Calculated properties

zero-bias junction of FE Hf0.5Zr0.5O2(001) (Pca2_1) with Ti-terminated TiN(111) on both sides, 8 cation planes thick, ordered alloy, rock-salt TiN strained to fit the film, abrupt single-domain model, polarization counted from cubic fluorite, polarized from bottom to top, with one O vacancy in the outermost layer at the top interface, one per 79 Å², neutral cell by r2SCAN+rVV10 (remark: not checked against measurements; the film became distorted at an interface) → E_f(vacancy) (vs. O2 at 0 K, uncorrected) 5.64 eV, number of electrons donated by the defect to the bottom electrode's own atoms (Bader analysis) 0.01, excess Bader electron count due to the defect, summed over the top electrode's own atoms 0.69
a shorted capacitor of polar (Pca21) Hf0.5Zr0.5O2 (001) between Mo(110) electrodes, 8 cation planes thick, ordered alloy, bcc Mo strained to fit the film, abrupt single-domain model, polarization counted from cubic fluorite, polarized from bottom to top, with one O vacancy in the outermost layer at the bottom interface, one per 79 Å², neutral cell by LDA on r2SCAN+rVV10 geometries (remark: not checked against measurements) → E_f(vacancy) (vs. O2 at 0 K, uncorrected) 4.65 eV
a shorted capacitor of polar (Pca21) ZrO2 (111) between Ru(0001) electrodes, 6 cation planes thick, hcp Ru strained to fit the film, abrupt single-domain model, polarization counted from cubic fluorite, polarized from bottom to top, with one O vacancy in the outermost layer at the bottom interface, one per 46 Å², neutral cell by LDA on r2SCAN+rVV10 geometries (remark: not checked against measurements) → E_f(vacancy) (vs. O2 at 0 K, uncorrected) 3.85 eV
shorted metal-ferroelectric-metal structure of Pca2_1 Hf0.5Zr0.5O2(111) with Ru(0001) as top and bottom electrodes, 6 cation planes thick, ordered alloy, hcp Ru strained to fit the film, abrupt single-domain model, polarization counted from cubic fluorite, polarized from bottom to top, with one O vacancy just above cation plane 1 from the bottom (by its place in the cubic fluorite), on a site that is threefold in the bulk, one per 45 Å², neutral cell by RPBE on r2SCAN+rVV10 geometries (remark: not checked against measurements) → E_f(vacancy) (vs. O2 at 0 K, uncorrected) 4.65 eV
ferroelectric orthorhombic (Pca2_1) Hf0.5Zr0.5O2(111) sandwiched between short-circuited Rh(111) electrodes, 6 cation planes thick, ordered alloy, fcc Rh strained to fit the film, abrupt single-domain model, polarization counted from cubic fluorite, polarized from bottom to top, with one O vacancy just under cation plane 6 from the bottom (by its place in the cubic fluorite), on a site that is threefold in the bulk, one per 45 Å², neutral cell by PBEsol on r2SCAN+rVV10 geometries (remark: not checked against measurements) → E_f(vacancy) (vs. O2 at 0 K, uncorrected) 4.39 eV
zero-bias junction of FE Hf0.5Zr0.5O2(001) (Pca2_1) with Ta-terminated TaN(111) on both sides, 8 cation planes thick, ordered alloy, rock-salt TaN strained to fit the film, abrupt single-domain model, polarization counted from cubic fluorite, polarized from bottom to top, with one O vacancy in the outermost layer at the top interface, one per 79 Å², neutral cell by RPBE on r2SCAN+rVV10 geometries (remark: not checked against measurements; an electrode reconstructed) → E_f(vacancy) (vs. O2 at 0 K, uncorrected) 3.77 eV
shorted metal-ferroelectric-metal structure of Pca2_1 Hf0.5Zr0.5O2(001) with Pt(110) as top and bottom electrodes, 8 cation planes thick, ordered alloy, fcc Pt strained to fit the film, abrupt single-domain model, polarization counted from cubic fluorite, polarized from bottom to top, with one O vacancy in the outermost layer at the top interface, one per 79 Å², neutral cell by PBEsol on r2SCAN+rVV10 geometries (remark: not checked against measurements; the electrode is strained by up to 5.7%; an electrode reconstructed; includes a change in the film far from the defect) → E_f(vacancy) (vs. O2 at 0 K, uncorrected) 2.73 eV